Computed values

| crystal | space group | system | functional | remark | result | experimental value |
|---|---|---|---|---|---|---|
| Na5AuO2Se | P4/mmm | - | r2SCAN+rVV10 | - | calculated band gap 2.0 eV | - |
| ErNi2Si2 | P4/nmm | (112) slab | learned potential, on a structure that it relaxed and DFT didn't | - | E_ads(H) from an ML potential on its own relaxed geometry without DFT relaxation -0.61 eV; E_ads(N) from an ML potential on its own relaxed geometry without DFT relaxation -0.53 eV; E_ads(H) − E_ads(N) from an MLIP (MLIP-relaxed structure, no DFT relaxation) -0.07 eV | - |
| anti-CdCl2-type cesium monoxide | - | gap: HSE06, wavelength: 589, thickness: 500 | HSE06 (with PBE's spin-orbit coupling added) | - | calculated offset of the smallest direct gap above the band gap in the presence of spin-orbit interaction 0.64 eV | - |
| SnSi4O(AsO4)6 | R-3c | - | r2SCAN meta-GGA | - | calculated smallest valence-to-conduction band separation at the same k-point 4.03 eV | - |
| Cs2PdCl4 (caesium tetrachloropalladate(II)) | P4/mmm | - | r2SCAN+rVV10 | - | net spin moment 0.0 μB/atom | - |
| Na2BeO2 | P21/c | - | r2SCAN meta-GGA | - | ΔEf -2.1 eV per atom | - |
| NaNbB2O6 | Cc | - | r2SCAN meta-GGA | - | mass density 2.87 g cm⁻³; E_compound − E_competing phases 41 meV/atom; cohesive energy (E_coh) 6.33 eV per atom | - |
| Cu2As | P4/nmm | - | DFT (PBE) | - | calculated band gap 0.0 eV | - |
| BaPtSi | P213 | - | r2SCAN meta-GGA | - | average volume per atom 25 Å³ per atom | - |
| Li2PdAu | Fm-3m | (110) slab | r2SCAN meta-GGA | - | E_surf 0.9 J/m2 | - |
| YbGaGeH | P3m1 | - | r2SCAN meta-GGA | - | ΔEf -0.5 eV per atom | - |
| WS2–MoS2 alloy (5% MoS2) doped with Ta to 10^20.6 cm⁻³, grown at 1100 °C, anion share 0.7 and a hydrogen partial pressure of 10^−4 bar, with a post-growth anneal at 675 °C | - | - | HSE06 defect energies with mass action | hydrogen from H2 or its compound with the anion, whichever gives it the lower chemical potential | decimal logarithm of the hole number density per cubic centimetre 20.60; supersaturation (μ − μ_sat) -0.112 eV | - |
| CuGaSe2, doped with 10^19.23 cm⁻³ Be, grown at 490 °C with anion share 1 and copper share 1 | - | - | VASP (PBEsol with hybrid band edges) | - | decimal logarithm of the hole number density per cubic centimetre 17.19; thermal ionisation energy of the acceptor 0.0578 eV; supersaturation (μ − μ_sat) -0.139 eV | - |
| WSeS (tungsten sulfide selenide) | Pnma | (001) slab | r2SCAN+rVV10 | - | workfunction 5.2 eV | - |
| zircon (ZrSiO4) | - | - | r2SCAN meta-GGA | - | self-trapping energy for holes 0.32 eV; separation between the STH level and the top of the valence band 1.27 eV | - |
| chalcopyrite lithium indium ditelluride | I-42d | - | HSE06 hybrid DFT | - | calculated smallest valence-to-conduction band separation at the same k-point 2.31 eV | band gap = 1.46 eV (chalcopyrite) |